DFT (PBEsol) run on Ru2Ge (space group Pnma) finished: volume per atom = 13.6 Å3/atom
DFT (r2SCAN) run on La2AgCu (110) surface (space group Pmc21), t_film = 3.7 Å finished: surface energy σ = 1.09 J/m²
DFT (PBEsol) run on Ag2Al2STe3 (space group C2), Br substituting for S, 1 in 4 finished: theoretical maximum bandgap in the neighbourhood of the Fermi energy = 0.961 eV, theoretical gap between the highest occupied and lowest unoccupied levels = 0.000 eV
HSE12 run on Ti4VPd3 (110) surface (space group P4/mmm), t_film = 6.1 Å finished: theoretical band-gap energy = 0.00 eV
PET-OMAD-S (machine-learned potential) run on MgPbSnSe3 (space group P3m1) finished: elastic stiffness coefficient c44 = 38.28 GPa, Poisson's ratio (Hill) = 0.294, polycrystalline longitudinal sound velocity = 3.649 km s⁻¹, transverse wave speed cT in a polycrystalline solid = 1.972 km s⁻¹, Debye temperature ΘD from the average sound velocity = 224.0 K
HSEsol+SOC run on PtPS (110) surface (space group P213), t_film = 8.2 Å (remark: doubtful: it includes the strain energy of another functional's geometry) finished: surface energy σ = 0.70 J/m²
hybrid DFT (HSE06) run on YAlCO (space group R-3m), (11-20) surface, 8.6 Å film finished: surface energy σ = 1.87 J/m²
BLYP run on La8Ir3 (0001) surface (space group R-3), t_film = 8.1 Å finished: electronic density of states near the Fermi level (within about 0.2 eV) = 1.057 states/eV per atom
DFT (PBEsol) run on SrCa3FePtO8 (space group Amm2) (remark: doubtful: the cell and its end members may not have kept one structure) finished: ΔE_mix vs. Cmmm Sr4FePtO8 and Cmmm Ca4FePtO8 = 8.003 meV/atom
PET-MAD-S 1.6 (machine-learned potential) run on Sr6PtBi2 (space group P-62m), K incorporated on the Sr sublattice (11-fold site), on 1 of 18 sublattice sites finished: substitutional energy = 0.47 eV
DFT (PBEsol) run on ScMo5 (space group Cmmm) finished: lowest zone-centre optic mode frequency (negative when imaginary) = 179.1 cm⁻¹
DFT (PBEsol) run on RuCoNi2Al4 (space group Pmm2) finished: unit cell dimension a = 2.973 angstrom, b-axis length = 4.023 angstrom, length of lattice vector c = 8.044 angstrom, D_calc = 6.649 g/cm3, nearest-neighbor distance averaged over all atoms = 2.470 angstrom, average distance from Ru to its 8 nearest neighbors = 2.514 angstrom
DFT (r2SCAN) run on FePd2Zn (110) surface (space group P4/mmm), t_film = 5.9 Å finished: E_vac − EF = 4.63 eV
DFT (PBEsol) run on Sc2Sb (space group P4/nmm) finished: electronic density of states near the Fermi level (within about 0.2 eV) = 0.875 states/eV per atom
HLE16 run on In5Al2Sb7 (space group P1) finished: theoretical gap between the highest occupied and lowest unoccupied levels = 0.136 eV
EAM (force field) run on Cu2Al3 (space group C2/m) finished: volume per atom = 14.9 Å3/atom
TM run on Ti5MoN6 (space group I4/mmm) (remark: doubtful: it includes the strain energy of another functional's geometry) finished: ΔE_mix vs. Pm-3m MoN and Pm-3m TiN = -12.00 meV/atom
DFT (r2SCAN) run on Zr8CuNiGa2 (space group P422) finished: formation enthalpy = -0.35 eV atom⁻¹
DFT (PBEsol) run on RbK2H2F (space group I4/mmm) finished: electron band mass = 0.85 m_0
N12 run on RuIr4Co3 (110) surface (space group P4/mmm), t_film = 3.7 Å finished: net spin moment = 0.82 μB/atom
DFT (r2SCAN) run on rock salt silver bromide (space group Fm-3m), neutral Cu interstitial, 32-atom host supercell, Br-rich regime (remark: doubtful) finished: defect formation energy = 1.90 eV
MS0 run on 6H-Ba4Ta2O9 (space group P63/m), Hf incorporated on the Ba sublattice (site 2 of 3), on 1 of 8 sublattice sites (remark: doubtful) finished: net μ_spin per cell = 0.500 Bohr magnetons, maximum local spin moment = 0.112 Bohr magnetons
DFT (r2SCAN) run on LaPtAs (space group I41md), (110) surface, 4.5 Å film finished: theoretical band-gap energy = 0.00 eV
DFT (PBEsol) run on Hf3Rh4Ni (space group P4/mmm) finished: electronic density of states near the Fermi level (within about 0.4 eV) = 0.656 states/eV per atom
DFT (LDA) run on HfTiN2 (10-10) surface (space group P-3m1), t_film = 8.9 Å (remark: doubtful: it includes the strain energy of another functional's geometry) finished: surface energy σ = 3.18 J/m²
MACE-MPA-0 (machine-learned potential) run on Sc6O5 (space group C2/m), neutral vacant Sc site (site 1 of 2), 33-atom host supercell, O-rich regime finished: defect formation energy = -4.35 eV
HSE12s run on KNaGe2As2, (11-20) film, about 8 Å thick, with Li for the outermost Na (remark: doubtful: the cells may differ in a second way, such as a distortion that only some of them made, so their differences needn't come from the stated change) finished: theoretical band-gap energy = 1.15 eV
DFT (PBEsol) run on 2H-strontium nickelate finished: theoretical band-gap energy = 1.03 eV
SevenNet-l3i5 (machine-learned potential) run on Ir3Co5 (space group I4/mmm), neutral vacant Co site (next to 6 Co and 6 Ir), 32-atom host supercell, Ir-rich regime finished: defect formation energy = 1.11 eV
DFT (PBEsol) run on V5Se4 (space group I4/m), (101) surface, 6.2 Å film finished: surface energy σ = 1.46 J/m²
OFR2 run on LaYAgZn (space group F-43m) finished: theoretical band-gap energy = 0.00 eV
SG4 run on TaPd (space group P4/nmm) finished: electronic density of states near the Fermi level (within about 0.4 eV) = 0.588 states/eV per atom